Calculated properties

r²SCAN predicts that Ti$_{3}$RuIr$_{2}$ (P4/mmm) has an ε″ (interband, 3 eV) of 28 and an ε″ (interband, 5 eV) of 15.
r²SCAN+rVV10 gives Rb2CeU2S6 (C2/m) a 5f orbital population per U atom (occupied states) of 3.0, a U 5f-band center vs. E$_{F}$ (occupied states) of -0.87 eV, a 3p orbital population per S atom (occupied states) of 4.7 and a S 3p-band center vs. E$_{F}$ (occupied states) of -3.43 eV.
r²SCAN predicts that Cs3BiSb2O6 (P-3m1) has a mean Bader effective charge Q$_{B}$ of Cs of 0.83 e, a mean Bader effective charge Q$_{B}$ of Bi of 2.05 e, a mean Bader effective charge Q$_{B}$ of Sb of 1.70 e and a mean Bader effective charge Q$_{B}$ of O of -1.32 e.
r²SCAN+rVV10 gives C$_{26}$H$_{24}$MnN$_{6}$O$_{2}$S$_{2}$ (P$\bar{1}$) an elastic constant C$_{24}$ of 4.7 GPa, an elastic constant C$_{25}$ of 1.9 GPa, an elastic constant C$_{26}$ of 1.3 GPa, an elastic constant C$_{34}$ of 9.8 GPa, an elastic constant C$_{35}$ of 3.2 GPa and an elastic constant C$_{36}$ of 4.4 GPa.
r²SCAN+rVV10 shifted to the HSE06 gap predicts that KUSe$_{3}$S (P2$_{1}$/m) has a theoretical absorption edge offset above E$_{g}$ of 0.06 eV, a direct absorption edge (α = 10 μm⁻¹) of 1.93 eV, a 589 nm absorption coefficient due to k-conserving transitions of 20 per μm and an ideal solar cell efficiency η (thickness L = 0.5 μm, direct absorption) of 28.0 %.
r²SCAN gives Fr$_{2}$BaNb$_{2}$O$_{7}$ (C2/m) an average volume of francium atoms by Bader partitioning of 36.3 Å^3, an average volume of barium atoms by Bader partitioning of 21.0 Å^3, an average volume of niobium atoms by Bader partitioning of 9.3 Å^3 and an average volume of oxygen atoms by Bader partitioning of 13.9 Å^3.
r²SCAN predicts that MgNbPt$_{6}$ (P4/mmm) has a R(450 nm) of 65 %, a R(550 nm) of 60 %, a R(633 nm) of 56 % and a R(650 nm) of 57 %.
r²SCAN predicts that YSc$_{2}$Ga$_{6}$ (P6/mmm) has a volume-normalised absorption cross-section of a small spherical particle in water over 400–700 nm of 11 μm²/μm³ and a volume-normalised absorption cross-section of a small spherical particle in water over 700–1350 nm of 5.1 μm²/μm³.